First-principles data

the Al1 Ca1 Pt1 (10-10) surface [P-62m] (11.8 Å thick layer) was studied in r2SCAN, where its work function equals 2.56 eV.